Calculated properties

At the r2SCAN meta-GGA level, LaAu2GaAl4 (P4/nmm) shows an ε″ (interband, 0.5 eV) of 49, an ε″ (interband, 0.75 eV) of 43, an ε″ (interband, 1 eV) of 29, an ε″ (interband, 1.25 eV) of 20, an ε″ (interband, 1.5 eV) of 13 and an ε″ (interband, 2 eV) of 16.
At the r2SCAN meta-GGA level, CaCo$_2$RhSi$_2$ (calcium cobalt rhodium silicide) (Imma) shows an ε″ (interband, 3 eV) of 9.6 and an ε″ (interband, 5 eV) of 7.5.